Calculated properties

crystal  space group  system  functional  remark  result
bare RuO2(110)  -  etch step CF4(g) → CF3 (on 1 Ru) + F (on 1 Ru), where the CF3 is held only through its F, with no bond from its C to the surface (CF4 breaking its C-F bond), 1.18 nm² cell  r2SCAN+rVV10  a far lower form of the product probably exists; r2SCAN+rVV10's magnetism here may be an artefact  change in zero-point energy from the separated reactants to the product -0.04 eV
reaction Ru(CH2CHCH2)2(cod)* → Ru(CH2CHCH2)(CH2CHCH)(cod)* + H* on Ru(0001) precovered with 7.5 O per nm²  -  1.59 nm² cell, cod: 1,5-cyclooctadiene  harmonic transition-state theory on RPBE//rev-vdW-DF2  any barrier to entering the layer is left out; may be too fast, as any rise to the separated fragments isn't counted  log10 of the reactive sticking coefficient at 300 °C, neglecting site blocking by the layer -13.6
Ta2AlC  P63/mmc  Ca on Al's site  optB86b-vdW on r2SCAN geometries  not checked against measurements  solution energy of Ca relative to bulk Ca and bulk Al 2.48 eV
β-carborundum  -  defect pair of B replacing C and B replacing C, 3C polytype, charge +1, spin 1/2, about Cs symmetry, nucleus: C with 4 Si at 1.84 to 1.91 Å, 3.14 Å from the atom with the most spin  HSE06  probably depends on the cell's size  smallest-magnitude principal component of the carbon-13 HFC tensor 0.06 MHz; ¹³C hyperfine principal value A2 (intermediate in magnitude) -0.65 MHz; largest-magnitude principal value of the ¹³C hyperfine tensor 13.3 MHz; core-polarization contribution to the ¹³C isotropic hyperfine coupling constant -4.74 MHz
reaction Al(Cp)* → Al* + (Cp)* on Al-terminated NiAl(100)  -  -  harmonic transition-state theory on rev-vdW-DF2  this method missed its lab check on barriers; an adsorbate's ring lies on the surface, and has nearly left its metal; the barrier may be far too high, as the path may not begin at the reactant's lowest pose  lg(k_fwd/s⁻¹) at 200 °C 6.9; lg(k_fwd/s⁻¹) at 300 °C 8.0; lg(k_fwd/s⁻¹) at 400 °C 8.9
reaction of the TiO2 model cluster Ti(OH)3-OTi(OH)3 with two molecules of HF in water that breaks the Ti–O bond  -  1 M pre-complexed etchant, +3 explicit H2O, new metal-ligand bond forms first  PBE0-D3(BJ)/SMD//B3LYP-D4  this method missed its lab check; the metal has fewer neighbors than in many solids, so may react far more easily than its film; the metal may hold too few waters; ωB97M-V's barriers on metals are below measured ones; forms with a further bridge, which can be much lower, were left out  ΔG‡ at 25 °C (maximum rise in G from the reactants or any prior minimum) 46.7 kJ mol⁻¹; log10 of the pseudo-first-order Eyring rate constant per bond in s⁻¹ at 25 °C and 1 mol/L preassociated etchant 4.6
gallium zinc oxide (amorphous, 2 Ga per 1 Zn)  -  Ga atom (bonded to 4 O; to 5 O without the defect; 2.85 Å from the defect) at an O vacancy holding one H (charge -1; as H on metal; the missing O was bonded to 3 Ga; nearest metals Ga at 1.2 Å, Ga at 1.8 Å, Ga at 2.8 Å, Ga at 2.9 Å and Zn at 3.5 Å)  LAK on r2SCAN geometries  such values missed their lab check; a learned potential made the glass; metals trap two of the electrons  quadrupole interaction constant C_Q of the ⁷¹Ga nucleus 18.6 MHz
wurtzite GaN with Mg on 12.5% of the cation sites and Mo on 4.17% of the cation sites  -  stress-free, one quasi-random Ga40Mg6Mo2N48 cell, uniform polarization reversal through the layered hexagonal structure  r2SCAN+rVV10  this method missed its lab check; real films switch at far lower fields  intrinsic Ec from the steepest slope of the path (forward) 30.3 MV/cm; intrinsic Ec from the steepest slope of the path (backward) 30.8 MV/cm
unsupported 8-cation-layer Hf0.5Zr0.5O2 (011) slab cleaved from the monoclinic P21/c phase  -  alternate-plane Hf/Zr ordering, 3 O_ads (peroxo) per 38 Å² on each side  r2SCAN+rVV10  not checked against measurements  distance between cation planes 1 and 2, counting from the side with the higher vacuum potential 1.449 Å; distance between cation planes 2 and 3, counting from the side with the higher vacuum potential 2.150 Å; distance between cation planes 3 and 4, counting from the side with the higher vacuum potential 1.546 Å; distance between cation planes 4 and 5, counting from the side with the higher vacuum potential 2.137 Å; distance between cation planes 5 and 6, counting from the side with the higher vacuum potential 1.571 Å; distance between cation planes 6 and 7, counting from the side with the higher vacuum potential 2.136 Å
amorphous In-Zn oxide (In:Zn = 5:1)  -  Zn atom (bonded to 4 O; 3.44 Å from the defect) at interstitial H (charge -1; as H on metal; nearest metals In at 1.9 Å, In at 2.0 Å, In at 2.9 Å, Zn at 3.1 Å and Zn at 3.4 Å)  LAK on r2SCAN geometries  such values missed their lab check; a learned potential made the glass; usually not the lowest form at this charge  ⁶⁷Zn quadrupole coupling constant (C_Q) -21.5 MHz
zinc(II) sulfide  F-43m, cubic  N on S's site at the Zn core of the 30° Shockley partial, Burgers vector 1/6⟨112⟩, line along ⟨110⟩, glide plane (111), core structure: glide set, unreconstructed, one defect per 15.2 Å of line  HSE06 on r2SCAN geometries  the same calculation in r2SCAN missed its lab check in Si; includes the potential of a charged line, which depends on the cell  segregation energy to the dislocation for charge state -1, sign chosen so that positive means attraction 0.89 eV
monoclinic hafnium dioxide  P2_1/c, monoclinic  defect pair of H in an interstitial position and La replacing Hf, defect charge -2, C1 point symmetry  RPBE at r2SCAN's lattice  -  mean bond length d_H–Hf from the defect H to its 2 nearest Hf atoms (96-atom host supercell, 1×1×1 k-mesh) 2.073 Å
tungsten disulphide  -  recoiling W atom, 2H stacking, CN = 6 (S), N = 150 atoms, T = 0 K, lattice from r2SCAN+rVV10, recoil tilted ~3° from [-1010], 38° from the vector to a bonded atom, impact parameter b = 1.5 Å for the S 1.9 Å downrange, E_PKA = 32.6 eV, single run  r2SCAN molecular dynamics  may be off, as a trajectory didn't conserve energy well  PKA displacement magnitude Δr(t = 1060.04 fs) 3.39 Å
rutile germanium oxide  P4_2/mnm, tetragonal  Tc replacing Ge, N↑ − N↓ equivalent to 2 μB at q = +1 and 3 μB at q = 0  HISS + one-dimensional multiphonon theory with HSE06 coupling  from an extrapolated curve; depends on where the coupling is taken; such values missed their lab check badly, and real capture can be far faster  direct multiphonon hole capture cross-section at 300 K, charge state 0 2.3e-19 cm²
elementary step Rh(MeNC(Me)NMe)(CO)2* → Rh(CH3NC(CH3)NCH2)(CO)2* + H* on a CO-precovered (7.6 nm⁻²) Rh(111) slab  -  1.57 nm² cell, Me-amd: N,N'-dimethylacetamidinate  RPBE//rev-vdW-DF2  the reactant is unbound in this method, so this means little; the top lies below the separated reactants or products  intrinsic activation energy of the surface step, from the adsorbed reactant -0.22 eV
Cl/Si0.5Ge0.5(100)-(2×1) with two Cl per dimer, one on each atom  -  F atom (bonded to Si of the surface; F-surface Si 1.61 Å) of reacted F2 (split into 2 × F (on Si)), at a coverage of 0.82/nm²  PBEsol ΔSCF on r2SCAN+rVV10 geometries  one random arrangement of the alloy; other products may be lower  F 1s binding energy (referenced to the vacuum level of the adsorbate-free surface, calibrated to one measured line) 691.08 eV